Crystal; Space group; Functional; ΔE_f [eV/atom]
ordered Al0.75Ga0.25N; P3m1, trigonal; DFT (LDA); -1.53